r2SCAN on r2SCAN+rVV10 geometries run on clean W(110), surface W atom (bonded to 10 W, and to O of the adsorbate; 0.1 Å above the adsorbate-free surface's top heavy atom) beside intact adsorbed RuCpEt(CO)2, at a coverage of 0.88/nm² finished: Q_Bader of W (ground state) = 0.26 e, Bader atomic charge q(W) in the core-hole final state, hole charge counted = -0.30 e